Simulation summary

## NH₂/NH-terminated β-Si₃N₄(0001) (6.0 NH₂ nm⁻², 6.0 NH nm⁻²), reaction N-HfCl(NH2)2* + NH3 → N-Hf(NH2)3* + HCl (co-reactant's ligand exchange; following N-H* + HfCl4 → N-HfCl3* + HCl and then N-HfCl3* + NH3 → N-HfCl2(NH2)* + HCl and then N-HfCl2(NH2)* + NH3 → N-HfCl(NH2)2* + HCl; the grafted Hf is bonded to one N and three NH2 of the surface), surface cell area 1.50 nm²
ωB97M-V//r2SCAN+rVV10 results
remark: r2SCAN+rVV10 missed its lab check on barriers
activation barrier (from the adsorbed state): 0.82 eV
transition-state energy (relative to the separated reactants): 0.35 eV
reverse barrier (from an intermediate): 0.81 eV
overall barrier (largest rise from any state to a later one, desorption included): 2.07 eV

## (100) silicon with a 2×1 dimer reconstruction and every dimer atom singly F-terminated, etch step (*Ge)2(*GeF)SiF + HF(g) → (*Ge)(*GeF)SiF2 + *GeH (HF breaking the Si-Ge back bond; Ge in place of three of the site's Si neighbours), 1.18 nm² supercell
rev-vdW-DF2//r2SCAN+rVV10 results
remark: r2SCAN+rVV10 missed its lab check on barriers
activation barrier (from the adsorbed state): 1.37 eV
transition-state energy (relative to the separated reactants): 1.03 eV
reverse barrier: 1.60 eV

## amorphous SiO2 with 4.1 OH per nm², reaction O-H* + RuCpEt(CO)2 → O-RuEt(CO)2* + CpH (RuCpEt(CO)2 = dicarbonyl(cyclopentadienyl)(ethyl)ruthenium), 1.45 nm² cell
HSE06-D3(BJ)//r2SCAN+rVV10 results
remark: r2SCAN+rVV10 missed its lab check on barriers; one patch of a glass that a learned potential made; the adsorbed and transition states count from slightly different forms of the surface; the reference surface relaxed to a lower form; the slab has a lower form
activation barrier (from the adsorbed state): 1.64 eV

## hydroxylated m-HfO₂(001) with 7.6 bridging OH groups per nm², reaction O-H* + O-Hf(NMe2)3* → (O)2Hf(NMe2)2* + HNMe2 (later ligand exchange; following O-H* + Hf(NMe2)4 → O-Hf(NMe2)3* + HNMe2; the grafted Hf is bonded to two O and one OH of the surface), surface cell area 1.06 nm²
r2SCAN+rVV10 results
remark: this method missed its lab check on barriers
activation barrier: 0.48 eV
reverse barrier (from the adsorbed products): 1.18 eV
overall barrier (largest rise from any state to a later one, desorption included): 1.27 eV